First-principles data

Calculations on an atomic N overlayer on NiSi(010) with mixed Ni/Si termination (axis setting b < a < c, N density 5.2 atoms nm⁻²) with RPBE on rescaled rev-vdW-DF2 geometries (remark: the same calculation in rev-vdW-DF2 missed its lab check on pure metals) yield an integral adsorption energy per N atom relative to gaseous NH3 − 3/2 H2, negative if exothermic of 0.23 eV.